A Hf-site vacancy complexed with S incorporated on the O sublattice in baddeleyite-type HfO$_{2}$ (charge -1, spin 1/2, on the O site with 3 Hf at a mean 2.08 Å, about C1 symmetry, nucleus: Hf with 7 O at 1.98 to 2.24 Å, 3.82 Å from the atom with the most spin) was studied in PBEsol on HSE06 geometries (remark: this charge is never the stable one; the isotropic part lacks core polarization), where its ¹⁷⁷Hf isotropic hyperfine parameter a$_{iso}$ equals -2.57 MHz and its ¹⁷⁷Hf dipolar HFC A$_{dip}$ (A∥ = A$_{iso}$ + 2A_dip) equals 0.84 MHz.